With r²SCAN, we obtain for ZrMoCN in P4/mmm a density of states within about 0.2 eV of the Fermi level of 0.449 states/eV per atom, a mean Fermi velocity of 5.993 10⁵ m/s, a shear modulus (Hill average) of 170.5 GPa, a Young's modulus (Hill average) of 427.3 GPa, an elastic constant C11 of 580.7 GPa and an elastic constant C12 of 253.6 GPa.
With r²SCAN, we obtain for EuIn2Si2 in P4mm (remark: doubtful) a density of states within about 0.2 eV of the Fermi level of 0.411 states/eV per atom and a spin polarisation near the Fermi level of 59.97 %.
Calculations on Sr₂N (strontium subnitride) in R-3m with LDA yield a density of states within about 0.2 eV of the Fermi level of 0.298 states/eV per atom and a mean Fermi velocity of 4.971 10⁵ m/s.
Calculations on B20 manganese monosilicide in P2₁3 with PBEsol yield a density of states within about 0.2 eV of the Fermi level of 0.674 states/eV per atom, a spin polarisation near the Fermi level of -38.30 % and a largest spin moment on one atom of 0.951 μB. Experiment gives it an ordered moment of 0.4 μB (B20, for Mn, approximate, helical ordered state).
Calculations on CsCl-type CoBe with PBE yield a density of states within about 0.2 eV of the Fermi level of 0.969 states/eV per atom, a mean Fermi velocity of 3.421 10⁵ m/s, a spin polarisation near the Fermi level of -51.97 % and a largest spin moment on one atom of 0.371 μB.
With optB88-vdW, we obtain for GaAgPtCd in F-43m a density of states within about 0.2 eV of the Fermi level of 0.337 states/eV per atom and a mean Fermi velocity of 9.899 10⁵ m/s.
With PBE, we obtain for Mo₄N₃ in I4/mmm a density of states within about 0.2 eV of the Fermi level of 0.892 states/eV per atom.
With LDA, we obtain for tetragonal tungsten disilicide in I4/mmm (uniaxial strain ∥ [001]: -3.6%) a density of states within about 0.2 eV of the Fermi level of 0.078 states/eV per atom, an energy relative to the unstrained cell of 31.86 meV/atom and a uniaxial stress, positive in tension of -22.36 GPa.
With PBEsol, we obtain for rock-salt ZrN in Fm-3m a density of states within about 0.2 eV of the Fermi level of 0.324 states/eV per atom, a mean Fermi velocity of 10.42 10⁵ m/s, a shear modulus (Hill average) of 157.9 GPa, a Young's modulus (Hill average) of 396.5 GPa, an elastic constant C11 of 583.5 GPa and an elastic constant C12 of 113.5 GPa. When ZrN (Fm-3m) is measured, the shear modulus is 153 GPa (rock salt, average shear modulus), the Young's modulus is 495 GPa (fcc), the C11 is 471 GPa (rock salt) and the C12 is 88 GPa (rock salt).
With r²SCAN, we obtain for MoSiC2 in P3m1 (+2% biaxial strain in the (10-10) plane) (remark: doubtful: the average over energy may be far from the value at the Fermi level itself, and can even change the other way) a density of states within about 0.2 eV of the Fermi level of 0.282 states/eV per atom.
With PBEsol, we obtain for CuSn4 in Ccce (-3% uniaxial strain along [010], other dimensions held) (remark: doubtful) a density of states within about 0.2 eV of the Fermi level of 0.445 states/eV per atom.
With LDA (VWN), we obtain for HgIn in R-3m a density of states within about 0.2 eV of the Fermi level of 0.427 states/eV per atom and a mean Fermi velocity of 12.28 10⁵ m/s.
With r²SCAN, we obtain for Ru₃PdGe₂Si₂ in Pm (same cell size and shape as PdNi₃Ge₂Si₂) a density of states within about 0.2 eV of the Fermi level of 0.576 states/eV per atom.
Calculations on MoTiN₂ in P-3m1 (external pressure of 15 GPa) with PBEsol yield a density of states within about 0.2 eV of the Fermi level of 0.244 states/eV per atom.
Calculations on Sn₄Ni₃ in C2/m ((010) in-plane biaxial strain of +1.6%, no out-of-plane cell relaxation) with PBEsol yield a density of states within about 0.2 eV of the Fermi level of 0.417 states/eV per atom, an energy relative to the unstrained cell of 6.705 meV/atom and a mean in-plane stress, positive in tension of 3.854 GPa.
With PBE, we obtain for WMoN₂ in P-3m1 (uniaxial strain ∥ [0001]: -3.6%) a density of states within about 0.2 eV of the Fermi level of 0.422 states/eV per atom, a mean Fermi velocity of 7.276 10⁵ m/s, an energy relative to the unstrained cell of 27.04 meV/atom and a uniaxial stress, positive in tension of -24.24 GPa.